{"compound": "Sn6GeSi5", "space_group": "Pm, #6", "system": "Sb incorporated on the Sn sublattice (Sb_Sn) (site 3 of 6), 1 out of 12", "method": "SCAN+rVV10", "remark": "doubtful: it includes the strain energy of another functional's geometry", "ΔE_sub [eV]": 0.48}
{"compound": "FrScSe2", "space_group": "P63/mmc", "system": "(11-20) surface, 6.0 Å film", "method": "DFT (r2SCAN)", "electron affinity (EA) [eV]": 2.42}
{"compound": "SnZnSSe", "system": "sheet", "method": "DFT (LDA)", "theoretical largest spacing between adjacent energy levels near the Fermi level [eV]": 1.671, "theoretical electronic gap between occupied and empty levels [eV]": 1.671}
{"compound": "Al2CaO4", "space_group": "P2_1/m, #11", "system": "Bi incorporated on the Ca sublattice (Bi_Ca), 1 out of 4", "method": "vdW-DF2", "total spin moment per cell [μB]": 1, "largest single-site spin moment (m_max) [μB]": 0.516}
{"compound": "AuHgNi10", "space_group": "C2/m, #12", "method": "DFT (r2SCAN)", "remark": "doubtful", "E_form [eV per atom]": 0.12}
{"compound": "VBr2I", "space_group": "Cmcm, #63", "system": "Cl incorporated on the Br sublattice (Cl_Br), 1 out of 16", "method": "r²SCAN+D3(BJ)", "mean dopant-site bond length (CN = 2) [Å]": 2.380}
{"compound": "TiAu2", "space_group": "I4/mmm", "system": "Rh substituting for Au, 1 in 18", "method": "DFT (r2SCAN)", "unit cell dimension a [Å]": 3.423, "unit cell dimension c [Å]": 8.558, "mean dopant-site bond length (CN = 10) [Å]": 2.780, "volumetric strain based on volume per atom [%]": -0.916}
{"compound": "CdSb2", "space_group": "P-3m1", "system": "P substituting for Sb, 1 in 18", "method": "hybrid DFT (HSE06)", "DOS near E_F (about ±0.4 eV) [states/eV per atom]": 0.364}